Calculated properties

Crystal; Space group; System; Method; Remark; Result
IrAl; Pm-3m; Co on Al's site at the antiphase boundary on (110), 1/2[1-11] translation, with the structure then moved off ideal parallel to the fault plane; PBEsol on r2SCAN geometries; "not checked against measurements; the reference site may not be converged; a structure wasn't relaxed in its final electronic state"; "segregation energy (on the site nearest the fault plane, negative if bound) 0.359 eV; segregation energy (on the lowest site near the fault, negative if bound) 0.252 eV"
ZnInGaO4; R3m; point defect Y_{Zn}, orientationally averaged, ordered configuration, +1 charge state, without scattering by free carriers; HSE06 (partly with r2SCAN force constants) + T-matrix and Boltzmann transport; "the same calculation in r2SCAN missed its lab check on dopants that give free carriers; the defect's scattering is probably a little low; the real, disordered material conducts heat much less well"; threshold defect concentration (lowering the lattice thermal conductivity at 300 K by 10%) 4.8e+19 cm⁻³
F-covered α-cristobalite SiO2(101), 4.9 F per nm²; -; cell area 1.63 nm²; HSE06-D3(BJ)//r2SCAN+rVV10; -; "highest occupied level of the slab (relative to vacuum) -10.29 eV; lowest unoccupied level of the slab (relative to vacuum) -2.06 eV"
acetylacetone (enol) adsorbed on Si(100)-(2×1), with one NH2 and one H on each dimer, and every NH2 on the same side of the row; -; adsorbed as the whole molecule, 0.85 per square nanometre; ωB97M-V//r2SCAN+rVV10; "not checked against measurements; at best metastable, as a reacted form is lower in r2SCAN+rVV10"; adsorption energy (negative if bound) -0.58 eV
reaction of [Ag(H2O)5]⁺ with C5H7O2⁻ in water yielding dissolved [Ag(C5H7O2)(H2O)] plus 4 H2O; -; ligand, in any protonation state: acetylacetonate; ωB97M-V/C-PCM//B3LYP-D4 with no outer waters; "the same calculation in ωB97M-V/SMD missed its lab check; a structure keeps a stray imaginary mode"; log10 of the binding constant at 25 °C 8.2
[Co(CH3O3S)(H2O)5]⁺(aq); -; "octahedral, quartet, ligand bound by 1 sulfuryl O; ligand, in any protonation state: methanesulfonate"; B3LYP-D4/C-PCM with no outer waters; -; "bond length from Co to the ligand's sulfuryl O 2.118 Å; shortest bond length from Co to water 2.117 Å; longest bond length from Co to water 2.128 Å"
threefold-coordinated Ge atom with one dangling bond and three Ge neighbours, near the interface between GeO2 and Ge(001); -; 0.9 Å into the Ge from interface 1, total charge 0, reaction: Ge-H + H′2 → Ge-H′ + HH′; HSE06 + transition-state theory with a kT/h prefactor; "one path at one site in one model; not checked against measurements"; "log10 of the zero-point-corrected forward rate per second (at 125 °C) -22.9; log10 of the zero-point-corrected forward rate per second (at 400 °C) -8.1; log10 of the zero-point-corrected reverse rate per second (at 125 °C) -24.0; log10 of the zero-point-corrected reverse rate per second (at 400 °C) -8.7"
Dy2O3; Ia-3; interstitial F; DD-RSH-CAM; "a lower state may be missing; this method missed its lab check on levels"; emission width at 300 K (electron capture at charge 0) 0.70 eV
β-Ga2O3 (C2/m) with Nb on 4.17% of the Ga sites (1.6×10²¹ cm⁻³); -; periodic array of neutral dopants, site beside 6 O, at the undoped r2SCAN lattice, site symmetry m; r2SCAN; "the same calculation in HSE06 missed its lab check; dopant states pin the Fermi level, so the carrier count is an estimate"; change from spin-orbit coupling in the optical effective mass (undoped host with as many electrons in rigid bands) 0.0 %
shorted capacitor of polar (Pca21) Hf0.5Zr0.5O2 (001) on Ti-ended TiN(111) and under W(110); -; 8 cation planes thick, ordered alloy, rock-salt TiN and bcc W strained to fit the film, abrupt single-domain model, polarization counted from cubic fluorite, polarized away from the top interface; spin-polarized r2SCAN+rVV10 on geometries relaxed without spin; "the same calculation in HSE06 missed its lab check; the film became distorted at an interface"; "electron barrier (interface that the polarization points away from) 1.27 eV; electron barrier (interface that the polarization points toward) 0.49 eV; hole barrier (interface that the polarization points away from) 3.30 eV; hole barrier (interface that the polarization points toward) 4.08 eV"
ZrO2 with the monoclinic P21/c structure and dual cation substitution by Lu (6.25%) and Nb (6.25%); -; cell and ions relaxed to zero stress, single Zr28Lu2Nb2O64 SQS cell; LDA; not checked against measurements; "shortest edge of the pseudocubic cell 5.082 Å; middle edge of the pseudocubic cell 5.181 Å; longest edge of the pseudocubic cell 5.236 Å"
decomposition of adsorbed cyclo[CH(SiCl2)CHCHCHCH] to adsorbed cyclo[CH(SiCl)CHCHCHCH] and adsorbed Cl on Si-terminated RhSi(011) (MnP structure type, cell axes b < a < c); -; -; RPBE//rev-vdW-DF2; not checked against measurements; reaction energy (each species adsorbed separately) -0.07 eV